At the PBEsol on r2SCAN+rVV10 geometries level, a freestanding ZrO$_2$ membrane with (101) faces and 5 cation layers, derived from the tetragonal P42/nmc polymorph (ε$_∥$ = +3% (biaxial), both faces clean, (hkl) in the 3.6 × 3.6 × 5.2 Å setting) (remark: not checked against measurements; it may have no barrier to the lower form; only metastable) shows a surface energy (mean of both faces, relative to the equally strained crystal) of 1.29 J/m², an energy relative to the bulk monoclinic (P21/c) phase without strain of 513.8 meV per cation and a magnitude of the difference between its faces' vacuum levels of 0.00 eV.

According to HSE06 on r2SCAN+rVV10 geometries, a free-standing (001) film of 3 cation layers cut from polar orthorhombic (Pca21) Hf0.5Zr0.5O2 (polar axis c, Hf and Zr in alternate planes, with 2 H2O taken up on each face and 1 × (H⁺ taken off on the positive face and H⁺ added on the negative face) per 26 Å² cell) (remark: not checked against measurements) has a surface energy (mean of both faces, relative to the crystal and free H2O at 0 K) of -0.10 J/m², an energy relative to the bulk monoclinic (P21/c) phase and free H2O at 0 K of 9.6 meV per cation, an energy of the crystal that it was cut from relative to the bulk monoclinic (P21/c) phase of 67.1 meV per cation and an energy change from the bare film (per cell, taking up H2O, negative if favorable) of -7.460 eV.

According to LDA on r2SCAN+rVV10 geometries, a free-standing HfO$_2$ slab (parent phase: monoclinic P21/c, orientation: (111), cation layers: 8) (F substituted for O at 2 F per O, 4 O replaced per 49 Å² on each face) (remark: not checked against measurements) has a surface energy (mean of both faces, relative to the crystal and free HF and H2O at 0 K) of -0.79 J/m², an energy relative to the bulk monoclinic (P21/c) phase and free HF and H2O at 0 K of -149.2 meV per cation, an energy change from the bare film (per O replaced by 2 F, taking up HF and giving off H2O, negative if favorable) of -1.844 eV and a magnitude of the difference between its faces' vacuum levels of 0.00 eV.

According to PBEsol on r2SCAN+rVV10 geometries, the 3-cation-layer unsupported (101) slab of anatase TiO$_2$ (space group I41/amd) (before adsorption) (remark: not checked against measurements) has a surface energy (mean of both faces) of 0.56 J/m² and a magnitude of the difference between its faces' vacuum levels of 0.00 eV.

At the PBEsol on r2SCAN+rVV10 geometries level, a freestanding corundum-type Al$_2$O$_3$ (α phase, R$\bar{3}$c) nanosheet with (0001) faces and a thickness of 12 cation layers (Miller indices referred to a 4.8 × 4.8 × 13.0 Å cell, clean surface) (remark: not checked against measurements) shows a surface energy (mean of both faces) of 1.85 J/m², an energy relative to the bulk α (corundum, R-3c) phase of 188.0 meV per cation and a magnitude of the difference between its faces' vacuum levels of 0.00 eV.